According to r²SCAN+rVV10, Pb2HfSnO6 (space group P4/mmm) has a CBM effective mass of 0.29 m0.
At the PBE level, zincblende Si0.5Ge0.5 shows a Hill shear modulus of 55.28 GPa, a polycrystalline Young's modulus (Hill) of 133.0 GPa, a C11 of 130.3 GPa, a C12 of 46.75 GPa and a C44 of 66.70 GPa.
At the LDA level, h-BN (space group P63/mmc) shows a CBM effective mass of 0.52 m0.
At the PBEsol level, ordered MgTe0.5S0.5 (space group P-4m2) (remark: without LO-TO splitting) shows an ω_max(Γ) of 305 cm-1.
At the GFN1-xTB (tight binding) level, ordered In0.25Ga0.75As (space group Amm2) ((001) in-plane biaxial strain of +3%) shows a strain-induced change in total energy of 9.584 meV atom⁻¹ and a mean in-plane normal stress in the tension-positive convention of 2.041 GPa.
According to PBEsol, Na5NiO2S (space group P4/mmm) ((100) in-plane biaxial strain of +2%) has a net magnetic moment μ of 0.11 μB per atom.
At the PBE+U level, Ni2O8SbV3 (space group C2) shows a volume of 12.0 Å³ per atom.
According to PBEsol, BrI2PbTl (space group P4/mmm) has a ΔE (vs. Pmmm phase) of 32.78 meV atom⁻¹ and a hole eff. mass (directional harmonic avg.) of 0.102 m0.